Calculated properties

r2SCAN run on half-Heusler BiMgLi (F-43m) finished: ΔEf = -0.54 eV per atom
r2SCAN run on Zn7Pt4Ca3 (C2/m) finished: ΔEf = -0.68 eV per atom
r2SCANh run on Ge3TeSe2 (P3m1) finished: ΔEf = -0.10 eV per atom
r2SCAN run on InV5C2 (Immm) finished: ΔEf = -0.34 eV per atom
r2SCAN+rVV10 run on Tl3CuBr6 (P21/c) finished: ΔEf = -0.71 eV per atom
r2SCAN+rVV10 run on IrRbS2 (R-3m) finished: ΔEf = -0.86 eV per atom
r2SCAN run on HfSrN2 (P4/nmm) finished: ΔEf = -1.63 eV per atom
r2SCAN+rVV10 run on Mg3Pd4Bi (Im-3m) finished: ΔEf = -0.55 eV per atom
r2SCAN+rVV10 run on Zr3Ba4O10 (I4/mmm) finished: ΔEf = -3.58 eV per atom
r2SCAN run on PdCa2O4 (I4/mmm) finished: ΔEf = -1.98 eV per atom
r2SCAN run on Th3C2Cl (P63/mmc) finished: ΔEf = -0.91 eV per atom
r2SCAN run on ZrPbO4 (P21) finished: ΔEf = -2.32 eV per atom